{"formula": "Sr2P6O17", "sg": "P21", "xc": "r2SCAN meta-GGA", "remark": "signs depend on the cell's orientation", "Pockels coefficient (r22) [pm/V]": 1.59, "Pockels coefficient (r32) [pm/V]": 0.43, "Pockels coefficient (r61) [pm/V]": -0.23, "Pockels coefficient (r63) [pm/V]": 0.20, "Pockels coefficient (r41) [pm/V]": 0.18, "Pockels coefficient (r12) [pm/V]": -0.11}
{"formula": "Ag2HgSiS4", "sg": "Pmn21", "xc": "r2SCAN meta-GGA", "rms displacement along one axis at 0 K (Ag) [Å]": 0.057, "rms displacement along one axis at 0 K (Hg) [Å]": 0.049, "rms displacement along one axis at 0 K (Si) [Å]": 0.049, "rms displacement along one axis at 0 K (S) [Å]": 0.054}
{"formula": "LaTe3 (lanthanum tritelluride)", "sg": "Cmcm", "xc": "r2SCAN+SOC", "remark": "The undoped crystal's own electrons and holes change the coefficient by 10 μV/K or more up to 10²¹ per cm³ at 300 K, up to 10²¹ at 600 K and up to 10²¹ at 900 K, and the second set's often at heavier doping and lower temperature too. Those values, of which some even have their sign reversed, hang on the overlap, and on giving electrons and holes the same relaxation time. r2SCAN can close a real gap. HSE06 gives these bands no gap", "undoped conductivity over relaxation time (300 K) [×10¹⁸ per Ω m s]": 650, "undoped conductivity over relaxation time (600 K) [×10¹⁸ per Ω m s]": 650, "undoped conductivity over relaxation time (900 K) [×10¹⁸ per Ω m s]": 650}
{"formula": "D019 MoIr3", "case": "300 K", "xc": "r2SCAN meta-GGA", "remark": "metallic, and in good metals electrons carry most of the heat; the lattice part leaves out scattering by electrons, so may be too high", "electronic thermal conductivity by Wiedemann Franz at 300 K [W/(m K)]": 50, "lattice thermal conductivity (a) [W/(m K)]": 14, "lattice thermal conductivity (b) [W/(m K)]": 14, "lattice thermal conductivity (c) [W/(m K)]": 20}